Calculated properties

Task: estimate the DFT-r2SCAN result for a neutral native As interstitial (Asᵢ) in Sc₃AsS₂ (space group Immm) (30-atom simulation cell, with respect to the elemental phases).
Answer: formation energy 3.92 eV

Task: estimate the DFT-HSE06 result for a neutral In vacancy (site 3 of 7) in In7PAs4Sb2 (space group R3m) (42-atom cell, from the pure elements) (remark: doubtful: it includes the strain energy of another functional's geometry).
Answer: formation energy 2.13 eV

Task: estimate the DFT-PBEsol result for a neutral Mg vacancy in MgIn2Se4 (space group Fd-3m) (28-atom cell, from the pure elements).
Answer: formation energy 4.13 eV

Task: estimate the DFT-r2SCAN result for neutral interstitial O (Oᵢ) in potassium zirconium fluoride KZrF₅ (space group Immm) (28-atom simulation cell, with respect to the elemental phases).
Answer: formation energy 2.35 eV

Task: estimate the DFT-HSE06 result for a neutral B interstitial in Zr3Pt2PdZn3 (space group P31m) (27-atom cell, from the pure elements) (remark: doubtful: it includes the strain energy of another functional's geometry).
Answer: formation energy 1.19 eV

Q: What does r2SCAN+D3(BJ) give for a neutral Bi monovacancy (VBi) (site 1 of 4) in Bi₄Sb₂Se₃Te₆ (space group P3m1) (45-atom simulation cell, with respect to the elemental phases)?
A: The formation energy is 3.01 eV.

Task: estimate the DFT-r2SCAN result for a neutral O interstitial in Hf4C3S (space group R-3m) (32-atom cell, from the pure elements) (remark: doubtful).
Answer: formation energy -0.67 eV

Task: estimate the SevenNet-0 (machine-learned potential) result for a neutral O interstitial in SnGe3Si6 (space group Imm2) (30-atom cell, from the pure elements).
Answer: formation energy -2.55 eV

Q: What does DFT-PBEsol give for a neutral vanadium-on-Ta antisite in intermetallic Ta₂VW₃ (space group P4/mmm) (24-atom simulation cell, with respect to the elemental phases)?
A: The formation energy is 0.22 eV.

Task: estimate the PET-OMat-S (machine-learned potential) result for a neutral Se monovacancy (VSe) (site 3 of 6) in cadmium mercury zinc selenide CdHg₂Zn₃Se₆ (space group Pmm2) (24-atom simulation cell, with respect to the elemental phases).
Answer: formation energy 1.37 eV

Task: estimate the PET-MAD-S 1.6 (machine-learned potential) result for a neutral Hf monovacancy (VHf) (site 2 of 2) in ordered Hf₁.₅Zr₀.₅NbN₃ (space group P-6m2) (48-atom simulation cell, with respect to the elemental phases).
Answer: formation energy 3.31 eV

Task: estimate the DFT-r2SCAN result for a neutral Hf-on-Mo antisite (HfMo) in intermetallic Hf₄MoPd₃ (space group P4/mmm) (32-atom simulation cell, with respect to the elemental phases).
Answer: formation energy 0.93 eV

Task: estimate the DFT (LDA) result for a neutral Pb monovacancy (VPb) (site 1 of 4) in Pb₃SSe₂ (space group P-1) (24-atom simulation cell, with respect to the elemental phases).
Answer: formation energy 2.09 eV

Task: estimate the PET-MAD-S 1.6 (machine-learned potential) result for a neutral Ga monovacancy (VGa) (next to 8 Ga and 4 Sc) in intermetallic Sc₂CoNiGa₁₀ (space group P4/mmm) (28-atom simulation cell, with respect to the elemental phases).
Answer: formation energy 0.90 eV

Task: estimate the vdW-DF3-opt2 result for neutral interstitial H (Hᵢ) in intermetallic Ca₂Pt₃Zn (space group R-3m) (24-atom simulation cell, with respect to the elemental phases) (remark: doubtful: it includes the strain energy of another functional's geometry).
Answer: formation energy 0.15 eV

Q: What does AM05 give for a neutral Li-on-Tl antisite (LiTl) in sodium lithium thallium chloride Na₂LiTlCl₆ (space group R3) (40-atom simulation cell, with respect to the elemental phases) (remark: doubtful: it includes the strain energy of another functional's geometry)?
A: The formation energy is 0.80 eV.

Task: estimate the DFT (LDA) result for a neutral Si-on-Ge antisite in SiGe (space group P4122) (64-atom cell, Si-rich) (remark: doubtful: it includes the strain energy of another functional's geometry).
Answer: formation energy 0.05 eV

Q: What does r2SCAN+rVV10 give for a neutral O vacancy (5-fold site) in Mg6AlO8 (space group Fm-3m) (60-atom cell, from the pure elements)?
A: The formation energy is 0.47 eV.

Q: What does DFT-HSE06 give for a neutral C interstitial in HfTaPd6 (space group P63/mmc) (32-atom cell, from the pure elements) (remark: doubtful: it includes the strain energy of another functional's geometry)?
A: The formation energy is 2.18 eV.

Task: estimate the DFT-HSE06 result for a neutral In-on-La antisite (InLa) (18-fold site) in intermetallic La₃Au₈In₃ (space group C2/m) (28-atom simulation cell, with respect to the elemental phases) (remark: doubtful: it includes the strain energy of another functional's geometry).
Answer: formation energy 2.59 eV

Q: What does DFT (LDA) give for a neutral Se monovacancy (VSe) (next to 1 La, 2 Sc and 3 Tl) in lanthanum scandium thallium selenide LaScTl₂Se₄ (space group P2/m) (32-atom simulation cell, with respect to the elemental phases) (remark: doubtful: it includes the strain energy of another functional's geometry)?
A: The formation energy is 3.36 eV.

Q: What does vdW-DF2 give for a neutral Te monovacancy (VTe) in Zn₃S₂Te (space group Imm2) (30-atom simulation cell, with respect to the elemental phases) (remark: doubtful: it includes the strain energy of another functional's geometry)?
A: The formation energy is 1.06 eV.

Q: What does DFT (LDA) give for a neutral Sb vacancy in Ti4SbN2S (space group P-6m2) (32-atom cell, from the pure elements) (remark: doubtful: it includes the strain energy of another functional's geometry)?
A: The formation energy is 1.75 eV.

Q: What does WC give for a neutral Sr-on-Sn antisite (5-fold site) in Sr2Au4AgSn3 (space group P-4m2) (30-atom cell, from the pure elements) (remark: doubtful: it includes the strain energy of another functional's geometry)?
A: The formation energy is 0.56 eV.

Q: What does PET-OMat-S (machine-learned potential) give for a neutral Nb vacancy in ZrTiNbN3 (space group I4mm) (30-atom cell, from the pure elements)?
A: The formation energy is 0.57 eV.

Q: What does r2SCAN+SOC give for a neutral C monovacancy (VC) (next to 6 Nb) in zirconium niobium carbide Zr₂Nb₂C₃ (space group R-3m) (28-atom simulation cell, with respect to the elemental phases)?
A: The formation energy is 0.50 eV.

Q: What does AM05 give for a neutral Cd monovacancy (VCd) (site 3 of 4) in magnesium cadmium zinc selenide Mg₂Cd₄ZnSe₇ (space group R3m) (42-atom simulation cell, with respect to the elemental phases) (remark: doubtful: it includes the strain energy of another functional's geometry)?
A: The formation energy is 3.24 eV.

Q: What does optB86b-vdW give for a neutral Sn-on-Ge antisite (SnGe) in SnGeTe₃ (space group P-31m) (30-atom simulation cell, with respect to the elemental phases) (remark: doubtful: it includes the strain energy of another functional's geometry)?
A: The formation energy is 0.00 eV.

Task: estimate the r2SCAN+rVV10 result for a neutral Zr monovacancy (VZr) (12-fold site) in zirconium nickel silicide Zr₃Ni₂Si₄ (space group C2/m) (27-atom simulation cell, with respect to the elemental phases).
Answer: formation energy 4.32 eV

Q: What does optB86b-vdW give for a neutral Mg monovacancy (VMg) (site 2 of 4) in ordered Mg₀.₅Zn₀.₅Se (space group Cm) (32-atom simulation cell, with respect to the elemental phases) (remark: doubtful: it includes the strain energy of another functional's geometry)?
A: The formation energy is 4.89 eV.

Task: estimate the DFT-PBEsol result for a neutral Sn vacancy (11-fold site) in Ca2Pd3Sn2 (space group R3m) (28-atom cell, from the pure elements).
Answer: formation energy 1.62 eV

Task: estimate the DFT-PBEsol result for a neutral Ge vacancy (site 3 of 8) in SnSiGe2 (space group P1) (32-atom cell, from the pure elements) (remark: doubtful).
Answer: formation energy 1.69 eV